zinc-blende InP (F-43m), Au on In's site, charge +1, spin 3/2, about Td symmetry | PBEsol on HSE06 geometries (remark: the ground state is unsure; a mean over unlike nuclei or directions; not a gapped ground state in this method) | total gold spin population 0.39 electrons | total indium spin population 0.32 electrons | total phosphorus spin population 2.30 electrons
diamond cubic Si (Fd-3m), Au on Si's site next to S on Si's site, charge 0, spin 1/2, about Cs symmetry | HSE06 | total gold spin population 0.21 electrons | total sulfur spin population 0.01 electrons | total silicon spin population 0.78 electrons
3C-SiC (F-43m), Au on Si's site, 3C polytype, charge 0, spin 3/2, about Td symmetry | PBEsol on HSE06 geometries | total gold spin population 0.53 electrons | total carbon spin population 2.06 electrons | total silicon spin population 0.40 electrons